Within LDA, KBrF2 [P63/mmc] is found to have a hole mass (harmonic mean over directions) of 1.719 m_e, an elastic constant C11 of 32.52 GPa, an elastic constant C12 of 19.79 GPa, an elastic constant C13 of 23.61 GPa and an elastic constant C33 of 39.77 GPa.

Within PET-OMat-S (machine-learned potential), WHfCrN3 [P3m1, no. 156] (on the lattice of CrTiWN3) (remark: without LO-TO splitting) is found to have a top optical phonon of 678 cm⁻¹.